First-principles data

We ran r²SCAN on a (100) slab of Al₂Ta₂Hf (~11 Å thick, indexed on the ordered crystal's axes, outermost Al replaced by In) and found that its theoretical E_gap is 0.0 eV.
We ran HSE06 on a (001) slab of Nb₃Ti₃Zr (~15 Å thick, indexed on the ordered crystal's axes, outermost Zr replaced by Hf) and found that its theoretical E_gap is 0.0 eV.
When the (010) face of Cu₂TlCsCl₄ (I222) (film thickness 7.9 Å) is calculated with vdW-DF2, the theoretical E_gap is 3.2 eV.
We ran HSE12 on the (112̄0) face of Mo₄C₃ (R3m) (film thickness 6.0 Å) and found that its theoretical E_gap is 0.0 eV.
When InScCaO₄ (Cmc2₁) is calculated with PBE0-1/3, the theoretical E_gap is 6.6 eV.
We ran optB88-vdW on the (112̄0) face of InHf₆N (R3̄) (film thickness 8.4 Å) and found that its theoretical E_gap is 0.0 eV.
When Al₂InScN₄ (C2/m) is calculated with HISS, the theoretical E_gap is 3.8 eV.
When the (0001) face of Zr₃NO (R3̄) (film thickness 15.6 Å) is calculated with HSE06, the theoretical E_gap is 0.0 eV.
When Al₆ZnAg₃ (P3̄m1) is calculated with HSE06, the theoretical E_gap is 0.0 eV.
We ran LDA on In₄RhSc₅ (P4/mmm) and found that its theoretical E_gap is 0.0 eV.
We ran HSE06@PBE on the (001) face of PdSr₂O₃ (Immm) (film thickness 12.7 Å) and found that its theoretical E_gap is 2.0 eV.
When Al₂TeSe₄ (I4/m) is calculated with PBEsol, the theoretical E_gap is 1.4 eV.